{"formula": "tin cadmium oxide Sn3CdO4", "sg": "R-3m", "xc": "r²SCAN", "density of electronic states g(E) within roughly 0.4 eV on either side of the Fermi level [states/eV per atom]": 0.104}
{"formula": "Ti5MoFe6 intermetallic", "sg": "Immm", "case": "ε_[100] = +3.6%, uniaxial", "xc": "r²SCAN", "remark": "doubtful", "density of electronic states g(E) within roughly 0.4 eV on either side of the Fermi level [states/eV per atom]": 0.635, "DOS spin polarization near E_F [%]": 43.71, "largest on-site spin moment [Bohr magnetons]": 1.275}
{"formula": "U2Cu4Sb5", "sg": "I4/mmm", "xc": "PBEsol+D3(BJ)", "density of electronic states g(E) within roughly 0.4 eV on either side of the Fermi level [states/eV per atom]": 1.183, "DOS spin polarization near E_F [%]": 64.77, "largest on-site spin moment [Bohr magnetons]": 1.741}
{"formula": "vanadium iron carbide VFe2C", "sg": "Pna2_1", "case": "-2.25% strain along [100], no Poisson relaxation", "xc": "r²SCAN", "remark": "doubtful", "density of electronic states g(E) within roughly 0.4 eV on either side of the Fermi level [states/eV per atom]": 0.624, "DOS spin polarization near E_F [%]": -31.72, "largest on-site spin moment [Bohr magnetons]": 2.259, "energy difference ΔE with respect to the unstrained lattice [meV per atom]": 5.116, "longitudinal stress in uniaxial tension (+) or compression (−) [GPa]": -7.144}
{"formula": "tantalum tungsten aluminum carbide TaW2AlC2", "sg": "P6_3/mmc", "xc": "LAK", "density of electronic states g(E) within roughly 0.4 eV on either side of the Fermi level [states/eV per atom]": 0.491}
{"formula": "Co4SiGe", "sg": "Pmn21", "case": "on the lattice of Ru4SiGe", "xc": "TASK", "density of electronic states g(E) within roughly 0.4 eV on either side of the Fermi level [states/eV per atom]": 0.861, "DOS spin polarization near E_F [%]": -63.58, "largest on-site spin moment [Bohr magnetons]": 1.828}
{"formula": "manganese iridium rhodium selenide Mn3IrRhSe8", "sg": "Cm", "case": "pressure: 2 GPa", "xc": "HSE", "remark": "not the ground state", "density of electronic states g(E) within roughly 0.4 eV on either side of the Fermi level [states/eV per atom]": 0.210, "DOS spin polarization near E_F [%]": 94.05, "largest on-site spin moment [Bohr magnetons]": 4.297}
{"formula": "Sr3Ag2Zn2Sb4", "sg": "P-3m1", "case": "+4.5% shear strain between [1-100] and [0001]", "xc": "BLYP", "density of electronic states g(E) within roughly 0.4 eV on either side of the Fermi level [states/eV per atom]": 0.072}
{"formula": "W3Ti2Si2C7", "sg": "R3m", "case": "pressure: 1.5 GPa", "xc": "BEEF-vdW", "remark": "doubtful: the average over energy may be far from the value at the Fermi level itself, and can even change the other way", "density of electronic states g(E) within roughly 0.4 eV on either side of the Fermi level [states/eV per atom]": 0.406}
{"formula": "AgIn8Bi2", "sg": "C2/m", "case": "-1.2% biaxial strain in the (100) plane", "xc": "GGA-PBEsol", "density of electronic states g(E) within roughly 0.4 eV on either side of the Fermi level [states/eV per atom]": 0.451, "mean biaxial stress (tension positive) [GPa]": -0.450}
{"formula": "yttrium oxide Y5O7", "sg": "C2/m", "case": "ε_[010] = +4.5%, uniaxial", "xc": "MS-PBEl", "density of electronic states g(E) within roughly 0.4 eV on either side of the Fermi level [states/eV per atom]": 0.165}
{"formula": "nickel aluminum silicide Ni12AlSi3", "sg": "P4/mmm", "case": "ε_[001] = +3%, uniaxial", "xc": "GGA-PBEsol", "density of electronic states g(E) within roughly 0.4 eV on either side of the Fermi level [states/eV per atom]": 0.814, "energy difference ΔE with respect to the unstrained lattice [meV per atom]": 6.034, "longitudinal stress in uniaxial tension (+) or compression (−) [GPa]": 6.450}
{"formula": "barium iron cobalt phosphide BaFeCoP2", "sg": "F222", "xc": "HSE", "density of electronic states g(E) within roughly 0.4 eV on either side of the Fermi level [states/eV per atom]": 0.292}
{"formula": "SnSi7C3Ge5", "sg": "R3m", "xc": "HISS", "density of electronic states g(E) within roughly 0.4 eV on either side of the Fermi level [states/eV per atom]": 0.027}
{"formula": "Fe8Co4SiGe3", "sg": "P-43m", "xc": "HISS", "remark": "doubtful: the cell isn't fully relaxed", "density of electronic states g(E) within roughly 0.4 eV on either side of the Fermi level [states/eV per atom]": 0.446, "DOS spin polarization near E_F [%]": -55.45, "largest on-site spin moment [Bohr magnetons]": 3.191}
{"formula": "molybdenum chromium silicide Mo4CrSi3", "sg": "I4/mcm", "case": "(100)-plane biaxial strain: +1%", "xc": "GGA-PBEsol", "density of electronic states g(E) within roughly 0.4 eV on either side of the Fermi level [states/eV per atom]": 0.717, "energy difference ΔE with respect to the unstrained lattice [meV per atom]": 3.836, "mean biaxial stress (tension positive) [GPa]": 4.476}